Computed values

| formula | symmetry | theory | remark | result |
|---|---|---|---|---|
| Pd3CuIn2 | P4/mmm | DFT-LDA | - | V/N 15.2 Å³ per atom |
| As<sub>2</sub>Ba<sub>3</sub>P | P-62m, hexagonal | r²SCAN+D3(BJ) | - | V/N 34.7 Å³ per atom |
| AgWZr | P4/nmm, tetragonal | GGA-PBEsol | - | V/N 17.8 Å³ per atom |
| NaNb<sub>2</sub>O<sub>6</sub>Rb | Pm, monoclinic | TPSSh | doubtful: the cell's symmetry or starting geometry may have kept it from a lower structure | calculated energy gap 2.53 eV |
| LaAgSi | I41md | HSE | - | DOS near E<sub>F</sub> (about ±0.2 eV) 0.524 states/eV per atom |
| NiPt5Fe2 | I4/mmm | PET-OMat-S (machine-learned potential) | - | wavenumber of the lowest-lying optical phonon at the Brillouin zone centre (negative if imaginary) 57.62 1/cm |
| AsGaInP | Cc, monoclinic | GGA-PBEsol | - | V/N 23.9 Å³ per atom |
| Al<sub>2</sub>AsP | P-4m2, tetragonal | GGA-PBEsol | - | total (electronic + ionic) dielectric constant 11.0 |